Computed values

| crystal | symmetry | case | theory | remark | ¹⁷O HFC principal value Aii (lowest in magnitude) [MHz] | principal component of A(¹⁷O) with the second-largest magnitude [MHz] | ¹⁷O HFC principal value Aii (greatest in magnitude) [MHz] | core-polarization contribution to the ¹⁷O isotropic hyperfine coupling constant [MHz] |
|---|---|---|---|---|---|---|---|---|
| beta-gallium oxide | C2/m, #12 | calcium–lithium complex (CaGa–LiGa), charge -2, spin 1/2, on the Ga site with 4 O at a mean 1.84 Å and the Ga site with 6 O at a mean 2.00 Å, about C1 symmetry, nucleus: O with 3 Ga at 1.84 to 1.96 Å, 2.76 Å from the atom with the most spin | HSE06 | - | -0.37 | -0.48 | -10.6 | 2.45 |
| rutile germanium dioxide | P42/mnm, #136 | manganese on the germanium site (MnGe), charge 0, spin 3/2, about D2h symmetry, nucleus: O with 3 Ge at 1.88 to 1.92 Å, 4.32 Å from the atom with the most spin, mean of 2 alike | HSE06 | - | 0.06 | 0.11 | 0.80 | -0.25 |
| corundum (alumina) | - | calcium–silicon complex (CaAl–SiAl), charge -1, spin 1/2, about C1 symmetry, nucleus: O with 1 Si at 1.75 Å and 3 Al at 1.87 to 2.15 Å, 1.75 Å from the atom with the most spin | HSE06 | this charge is never the stable one | -101 | -102 | -127 | 4.50 |
| zircon-type hafnium silicate | - | cobalt on the hafnium site (CoHf), charge -1, spin 2, about C2v symmetry, nucleus: O with 1 Si at 1.63 Å, 1 Co at 2.03 Å and 1 Hf at 2.23 Å, 2.03 Å from the atom with the most spin, mean of 2 alike | HSE06 | - | -12.5 | -16.0 | -22.4 | 2.79 |
| baddeleyite (zirconia) | - | gallium on the zirconium site (GaZr), charge +2, spin 3/2, about C1 symmetry, nucleus: O with 1 Ga at 2.17 Å and 2 Zr at 2.29 to 2.36 Å, with the most spin | HSE06 | a lower, rearranged state exists | 22.7 | 27.7 | -103 | 39.3 |
| hafnium oxide (HfO2) | Pca21, #29 | lutetium on the hafnium site (LuHf), charge +1, spin 1, about C1 symmetry, nucleus: O with 2 Hf at 2.02 to 2.13 Å and 1 Lu at 2.39 Å, 2.96 Å from the atom with the most spin | HSE06 | a lower, rearranged state exists; the electron may be partly the host's own | 9.72 | 11.3 | -84.4 | 27.5 |
| HZO (HfZrO4) | Pc, #7 | lanthanum–scandium complex (LaZr–ScHf), polar orthorhombic phase, Hf and Zr in alternate (001) planes, charge -1, spin 1/2, about C1 symmetry, nucleus: O with 1 O at 2.09 Å, 1 Sc at 2.09 Å, 1 Zr at 2.09 Å and 1 La at 2.31 Å, with the most spin | HSE06 | this charge is never the stable one | 26.1 | 27.4 | -240 | 76.5 |
| rock-salt magnesium oxide | - | osmium on the magnesium site (OsMg), charge +2, spin 1, about D4h symmetry, nucleus: O with 1 Os at 2.05 Å and 5 Mg at 2.14 to 2.21 Å, 2.05 Å from the atom with the most spin, mean of 4 alike | HSE06 | - | 2.34 | 3.44 | -10.5 | 2.38 |
| wurtzite zinc oxide | P63mc, #186 | copper–nitrogen complex (CuZn–NO), charge -1, spin 1/2, about C3v symmetry, nucleus: O with 4 Zn at 1.95 to 2.01 Å, 3.8 Å from the atom with the most spin, mean of 6 alike | HSE06 | - | 0.71 | 1.11 | 1.18 | -0.07 |
| α-quartz silica | - | iridium on the silicon site (IrSi), charge -2, spin 1/2, about C1 symmetry, nucleus: O with 1 Si at 1.58 Å and 1 Ir at 1.98 Å, 1.98 Å from the atom with the most spin | HSE06 | - | 6.95 | 9.87 | -37.9 | 10.8 |
| hexagonal lanthanum oxide | P-3m1, #164 | yttrium on the lanthanum site (YLa), charge +1, spin 1/2, about C1 symmetry, nucleus: O with 1 Y at 2.26 Å and 3 La at 2.38 to 2.49 Å, 3.01 Å from the atom with the most spin | HSE06 | - | 1.68 | 1.76 | -15.2 | 4.71 |
| cubic yttrium oxide | Ia-3, #206 | aluminum–vacancy complex (AlY–VO), charge +1, spin 1/2, on the Y site with 6 O at a mean 2.28 Å, about C1 symmetry, nucleus: O with 4 Y at 2.20 to 2.36 Å, 6.09 Å from the atom with the most spin | HSE06 | - | -8.78 | -8.82 | -13.0 | 0.93 |